First-principles data

1. aqueous-phase complex formation equilibrium [Al(H2O)6]³⁺ + C2H3O2⁻ ⇄ [Al(C2H3O2)(H2O)5]²⁺ + H2O, ligand, in any protonation state: acetate: PBE0-D3(BJ)/SMD//B3LYP-D4 with 12 explicit outer waters (remark: the same calculation in ωB97M-V/SMD missed its lab check; the method's mean absolute error on like measurements is 2.2 log units) log K for binding at 25 °C 4.2
2. binding of C3H2O4²⁻ to [Ga(H2O)6]³⁺ in water to give [Ga(C3H2O4)(H2O)4]⁺ and 2 H2O, ligand, in any protonation state: malonate: DLPNO-CCSD(T)/CBS//B3LYP-D4 plus ωB97M-V/SMD solvation with no outer waters (remark: the same calculation in ωB97M-V/SMD missed its lab check; the method's mean absolute error on like measurements is 9.5 log units) log K for binding at 25 °C 28.0
3. ligand exchange reaction [Ni(C2H3N3)(H2O)5]²⁺ + C2H3N3 → [Ni(C2H3N3)2(H2O)4]²⁺ + H2O in water, ligand, in any protonation state: 1,2,4-triazole: PBE0-D3(BJ)/SMD//B3LYP-D4 with 12 explicit outer waters (remark: the same calculation in ωB97M-V/SMD missed its lab check; the method's mean absolute error on like measurements is 2.2 log units) log K for binding at 25 °C 2.6
4. aqueous-phase complex formation equilibrium [Fe(H2O)6]³⁺ + CH3S⁻ ⇄ [Fe(CH3S)(H2O)5]²⁺ + H2O, ligand, in any protonation state: methanethiolate: ωB97M-V/SMD//B3LYP-D4 with no outer waters (remark: this method missed its lab check; the method's mean absolute error on like measurements is 8.1 log units; a ligand is largely a radical, so the oxidation state is only formal) log K for binding at 25 °C 28.6, standard-state reaction Gibbs free energy (25 °C) -163.3 kJ/mol
5. the aqueous equilibrium [Cu(H2O)4]⁺ + C6H12NO4⁻ ⇌ [Cu(C6H12NO4)(H2O)] + 3 H2O, ligand, in any protonation state: bicinate: r2SCAN-D4/SMD//B3LYP-D4 with 12 explicit outer waters (remark: the same calculation in ωB97M-V/SMD missed its lab check; the method's mean absolute error on like measurements is 1.9 log units) log K for binding at 25 °C 6.5
6. ligand exchange reaction [Fe(H2O)6]²⁺ + C3H4N2 → [Fe(C3H4N2)(H2O)5]²⁺ + H2O in water, ligand, in any protonation state: imidazole: r2SCAN-D4/SMD//B3LYP-D4 with no outer waters (remark: the same calculation in ωB97M-V/SMD missed its lab check; the method's mean absolute error on like measurements is 8.8 log units) log K for binding at 25 °C 2.8
7. aqueous complexation reaction [Y(H2O)8]³⁺ + HO2⁻ = [Y(HO2)(H2O)6]²⁺ + 2 H2O, ligand, in any protonation state: peroxide: LC-ωPBE-D3(BJ)/SMD//B3LYP-D4 with no outer waters (remark: the same calculation in ωB97M-V/SMD missed its lab check; the method's mean absolute error on like measurements is 8.8 log units) log K for binding at 25 °C 14.1
8. aqueous equilibrium [Fe(H2O)6]³⁺ + C2H4O7P2⁴⁻ ⇌ [Fe(C2H5O7P2)(OH)(H2O)3]⁻ + 2 H2O, ligand, in any protonation state: 1-hydroxyethane-1,1-diphosphonate: PBE0-D3(BJ)/SMD//B3LYP-D4 with 12 explicit outer waters (remark: the same calculation in ωB97M-V/SMD missed its lab check; the method's mean absolute error on like measurements is 2.2 log units) log K for binding at 25 °C 23.5